Simulation summary

Calculations on the Ga-vacancy pair (Ga_As–V_As) in GaAs (lowest formation energy configuration for each q) with r²SCAN yield a P_min (q = +1, E_F at VBM), lowest principal value of the elastic dipole tensor P_ij (P > 0 for expansion) of 6.2 eV, an intermediate principal value of the force dipole tensor (elastic dipole, positive for dilation of the crystal) in the +1 charge state, E_F at the valence band top of 11.4 eV and a largest elastic dipole eigenvalue at charge +1, Fermi energy at the valence-band maximum (positive if the lattice expands) of 12.2 eV.
With r²SCAN, we obtain for Ge on Y's site next to interstitial O in cubic Y2O3 (Ia-3) (in its lowest form at each charge) (remark: the supercell may bias an open shell's anisotropy; not checked against measurements) a P_min (q = +2, E_F at VBM), lowest principal value of the elastic dipole tensor P_ij (P > 0 for expansion) of -5.7 eV, an intermediate principal value of the force dipole tensor (elastic dipole, positive for dilation of the crystal) in the +2 charge state, E_F at the valence band top of -4.9 eV and a largest elastic dipole eigenvalue at charge +2, Fermi energy at the valence-band maximum (positive if the lattice expands) of 1.6 eV.
Calculations on the Cl-vacancy pair (Cl_S–V_S) in cubic ZnS (lowest formation energy configuration for each q) with DD-r2SCAN (remark: the pair may not be bound; not checked against measurements) yield a P_min (q = +3, E_F at VBM), lowest principal value of the elastic dipole tensor P_ij (P > 0 for expansion) of 15.9 eV, an intermediate principal value of the force dipole tensor (elastic dipole, positive for dilation of the crystal) in the +3 charge state, E_F at the valence band top of 16.7 eV and a largest elastic dipole eigenvalue at charge +3, Fermi energy at the valence-band maximum (positive if the lattice expands) of 16.7 eV.
Calculations on the B-Be pair (B_Ga–Be_i) in GaN (lowest formation energy configuration for each q) with DD-r2SCAN (remark: not checked against measurements) yield a P_min (q = +2, E_F at VBM), lowest principal value of the elastic dipole tensor P_ij (P > 0 for expansion) of -11.7 eV, an intermediate principal value of the force dipole tensor (elastic dipole, positive for dilation of the crystal) in the +2 charge state, E_F at the valence band top of -3.5 eV and a largest elastic dipole eigenvalue at charge +2, Fermi energy at the valence-band maximum (positive if the lattice expands) of 8.4 eV.